DFT results

When the (113) surface plane of intermetallic Fe3Ni (No. 65) is calculated with r2SCAN, the E_vac − E_F is 4.61 eV.

In experiments on MoC (phase not stated), the work function is 3.8 eV. When the (107) surface plane of molybdenum monocarbide (No. 71) is calculated with PBEsol, the E_vac − E_F is 4.71 eV.

When the (311) surface of GdAl2 (Fd-3m) is calculated with r2SCAN, the E_vac − E_F is 3.62 eV.

We ran r2SCAN on the (0001) surface plane of intermetallic MgRh2Pb2 (No. 164) and found that its E_vac − E_F is 4.39 eV.